First-principles data

PET-OMat-S (machine-learned potential) gives wurtzite InBi a lowest optical phonon at the zone centre (negative if imaginary) of 20.97 cm⁻¹.
PET-MAD-S 1.6 (machine-learned potential) gives TaNbC2 [P-6] a lowest optical phonon at the zone centre (negative if imaginary) of 131.1 cm⁻¹.
rev-vdW-DF2 gives WMoS4 [P-6m2] (+1.5% uniaxial strain along [0001], other dimensions held) a lowest optical phonon at the zone centre (negative if imaginary) of 25.60 cm⁻¹.
GGA-PBEsol gives a freestanding sheet of Bi₂S₃ (under an in-plane biaxial strain of -1%) a lowest optical phonon at the zone centre (negative if imaginary) of 35.15 cm⁻¹.
PBE+D3(BJ) predicts that monoclinic InTe [C2/m, no. 12] (-1.5% isotropic strain within the (001) plane) has a lowest optical phonon at the zone centre (negative if imaginary) of 46.00 cm⁻¹.
PET-MAD-S 1.6 (machine-learned potential) predicts that hafnon (HfSiO₄) (uniaxial [100] strain of +1.2%) has a lowest optical phonon at the zone centre (negative if imaginary) of 141.6 cm⁻¹.
PET-OMAD-S (machine-learned potential) gives orthorhombic Ca₂Si (+1.8% [100]/[010] shear strain) a lowest optical phonon at the zone centre (negative if imaginary) of 95.49 cm⁻¹.
PET-OMat-S (machine-learned potential) predicts that C16 Zr₂Fe (ε = +1.5% along [100], all other strain components zero) has a lowest optical phonon at the zone centre (negative if imaginary) of 79.55 cm⁻¹.
GGA-PBEsol predicts that L12 Pt₃Sn [Pm-3m, no. 221] (-2.25% biaxial strain in (110), no Poisson relaxation) has a lowest optical phonon at the zone centre (negative if imaginary) of 98.51 cm⁻¹.
PET-MAD-S 1.6 (machine-learned potential) gives hexagonal Na₆SbBi [P-6m2, no. 187] (uniaxial [1-100] strain of +0.5%) a lowest optical phonon at the zone centre (negative if imaginary) of 34.99 cm⁻¹.
GGA-PBE gives Zn3SnTe4 [P4/mmm] a lowest optical phonon at the zone centre (negative if imaginary) of -66.53 cm⁻¹.
PW91 predicts that wurtzite SiGe [P63mc] (-2.25% uniaxial strain along [1-100], other dimensions held) has a lowest optical phonon at the zone centre (negative if imaginary) of 68.94 cm⁻¹.